With B3LYP, we obtain for Ga2Al3BSb2As4 (Cm, #8) (remark: doubtful: it includes the strain energy of another functional's geometry) an energy of mixing from Ga2Al3BAs6 and Ga2Al3BSb6 in the Cm structure of 51.92 meV/atom.